CoCdO2 (P4/mmm); GGA-PBE (remark: not the ground state); volume per atom 11.9 Å3/atom
Y5Si3H (P63/mcm); GGA-PBE; volume per atom 21.6 Å3/atom
ordered Hf0.25Zr0.75S2 (Pm); GGA-PBE; volume per atom 20.6 Å3/atom
Ti6HfN7 (I4/mmm), -2% biaxial strain in the (001) plane; GGA-PBEsol; volume per atom 9.4 Å3/atom